First-principles data

[r2SCAN+rVV10] C10H12Co2N2O10 in #14: average partial charge on nitrogen by Bader partitioning = -1.29 e, average partial charge on hydrogen by Bader partitioning = 0.29 e, average partial charge on cobalt by Bader partitioning = 1.45 e, average partial charge on carbon by Bader partitioning = 0.89 e, average partial charge on oxygen by Bader partitioning = -1.27 e
[r2SCAN+rVV10] (NO2)TaF6 in #65: m_e* = 8.50 m₀
[r²SCAN] NbRu3Si2 in #123: shear modulus G = 101 GPa, E-modulus = 269 GPa, ν = 0.33, mass per unit volume = 9.32 g/cm^3, inverse volume compressibility = 269 GPa, universal anisotropic index = 0.27
[r2SCAN + SOC] YP3O9 in C2221: valence-band spin splitting = 1 meV, spin splitting Δ_CB = 0.00 meV
[r²SCAN] Mn2Pd4Cu3 in #12: average partial charge on manganese by Bader partitioning = 0.89 e, average partial charge on palladium by Bader partitioning = -0.49 e, average partial charge on copper by Bader partitioning = 0.06 e
[r²SCAN] LaRhSbO6 in #149: absolute value of the spin moment μ_S at the Rh site (SOC included) = 0.51 μ_B, net μ_spin (SOC) = 0.99 μB per formula unit
[r²SCAN] YMg2Cu9 in #194: B_0 = 113 GPa
[r²SCAN] ScMgPt2Ga4 in #38: electric field gradient V_zz at Sc = 4.61 ×10²¹ V/m², electric field gradient asymmetry η at the scandium nucleus = 0.94, magnitude of the Sc quadrupole coupling constant = 24.5 MHz, position of the highest-frequency peak in the scandium NQR spectrum = 4.75 MHz, electric field gradient V_zz at Mg = 1.73 ×10²¹ V/m², electric field gradient asymmetry η at the magnesium nucleus = 0.92
[r²SCAN] MgPd6In in I4mm: Re(ε) at 633 nm = -7.9, imaginary part of the relative permittivity at 633 nm = 20
[r²SCAN] Sc2Fe3Ge in P63/mmc: Re(ε) at 633 nm = -1.7, imaginary part of the relative permittivity at 633 nm = 24
[r²SCAN] ordered Cd0.5Zn0.5O in #156: hole eff. mass (ab plane) = 1.0 m₀, m_h* (∥ c) = 2.7 m₀
[r²SCAN] AcH(CN2) in #11: number of electrons in occupied 6d states per Ac atom = 1.3, centroid of the occupied Ac 6d PDOS (E_VBM = 0) = -2.60 eV, number of electrons in occupied 5f states per Ac atom = 0.4, centroid of the occupied Ac 5f PDOS (E_VBM = 0) = -2.24 eV, number of electrons in occupied 2p states per C atom = 1.9, centroid of the occupied C 2p PDOS (E_VBM = 0) = -4.77 eV